Calculated properties

r2SCAN meta-GGA gives the (0 0 1) facet of TaPd intermetallic in P4/nmm, no. 129 (remark: on (001), nearest to Pd) a DFT-r2SCAN reaction barrier for H2 dissociation starting from the free molecule and clean surface of 0.3 eV, a r2SCAN final-state (FS) energy of H2 split into neighbouring adsorbates of -0.79 eV and a H2 dissociation TS energy (r2SCAN) of 0.30 eV.

HSE06 hybrid DFT predicts that Hf2ZnN (hafnium zinc nitride) in Cmcm, no. 63 has a calculated energy band gap of 0.00 eV.

r²SCAN+rVV10 predicts that Y2Cd intermetallic in I4/mmm, no. 139 has a ΔE_f of -0.25 eV atom⁻¹.

r²SCAN+rVV10 gives 1T'-tantalum ditelluride in C2/m, no. 12 an elongation of the Wulff polyhedron of 1.03, a particle flatness (Wulff model) of 2.38, a Wulff area fraction of the main facet family of 47 %, a surface energy weighted by Wulff facet area fractions of 0.38 J/m^2, an E_form (5 nm NP) of -0.330 eV atom⁻¹ and a particle sphericity from the Wulff construction of 0.79.

r2SCAN meta-GGA predicts that a neutral Te vacancy in Na2MgGeTe4 in I-42m has a net moment change per monovacancy (ΔM_vac) of 0.00 μB.

r2SCAN meta-GGA predicts that CaAu2Cd5 intermetallic in Immm, no. 71 has a shear modulus of 18 GPa and a Young modulus of 50 GPa.

r2SCAN meta-GGA predicts that ilmenite magnesium metatitanate has an elongation of the Wulff polyhedron of 1, a particle flatness (Wulff model) of 1.29, a Wulff area fraction of the main facet family of 36 %, a surface energy weighted by Wulff facet area fractions of 1.273 J/m^2, an E_form (5 nm NP) of -3.136 eV atom⁻¹ and a particle sphericity from the Wulff construction of 0.93.

r2SCAN meta-GGA predicts that InPF6 in R-3m, no. 166 has an average volume per atom of 15.0 A^3/atom.

r²SCAN+rVV10 predicts that RuIn31P32 (ruthenium indium phosphide) in Cmm2, no. 35 has a density of 4.78 g/cc, an energy above the convex hull of competing phases of 40 meV atom⁻¹, an E_coh per atom of 3.48 eV atom⁻¹ and a D(E_F) of 0.00 per eV per atom.

r²SCAN+rVV10 gives the cobalt arsenide(10-11) surface in P6_3/mmc, no. 194 a workfunction of 4.82 eV.

r2SCAN meta-GGA predicts that the (0001) surface of Ce7O12 in R-3 (remark: on (0001), next to O) has a r2SCAN final-state (FS) energy of CH4 split into neighbouring adsorbates of 1.08 eV.

r²SCAN+rVV10 predicts that WTeSe in C2/m, no. 12 has a ΔE_f of -0.35 eV atom⁻¹.

r2SCAN meta-GGA predicts that Mn5GeSi2 in Cmcm, no. 63 has a density of 6.42 g/cc, an energy above the convex hull of competing phases of 4 meV atom⁻¹, an E_coh per atom of 3.98 eV atom⁻¹ and a D(E_F) of 0.33 per eV per atom.

r2SCAN meta-GGA predicts that V2RhC (vanadium rhodium carbide) in P6_3/mmc, no. 194 has an average volume per atom of 11.4 A^3/atom.

r2SCAN meta-GGA gives Sr2CaTi3O9 (strontium calcium titanium oxide) in P4/mmm, no. 123 a ΔE_f of -3.44 eV atom⁻¹.

r²SCAN+rVV10 gives tin dichloride difluoride in C2/c, no. 15 an average volume per atom of 22.1 A^3/atom.

r²SCAN+rVV10 gives GdHCl2 in P2_1/m, no. 11 a magnetic moment of 0.00 μ_B/atom.

r2SCAN meta-GGA predicts that the (10-12) facet of ZrNbN2 (zirconium niobium nitride) in P6_3/mmc, no. 194 has a workfunction of 3.50 eV.

r2SCAN meta-GGA gives ZnBaGeSe4 in Ama2, no. 40 a density of 4.78 g/cc, an energy above the convex hull of competing phases of -8 meV atom⁻¹ and an E_coh per atom of 3.62 eV atom⁻¹. Measurements on it find a density of 4.897 g/cm³ (orthorhombic, from X-ray cell).

HSE06+D3 gives AlTe in P63/mmc a ΔE_f of -0.39 eV atom⁻¹.

r²SCAN+rVV10 gives CuCd2GaSe4 (copper cadmium gallium selenide) in I-42m, no. 121 an average volume per atom of 24.8 A^3/atom.

r2SCAN meta-GGA predicts that the hexagonal perovskite barium nickelate(10-10) surface (NSP calculation) has a surface energy σ of 0.69 J/m^2.

r2SCAN meta-GGA predicts that the (1 0 0) facet of Pd7Ge (palladium germanide) in Fm-3m, no. 225 has a surface energy σ of 1.58 J/m^2.

r2SCAN meta-GGA predicts that Co3Ni2 in R-3m has an average volume per atom of 10.7 A^3/atom.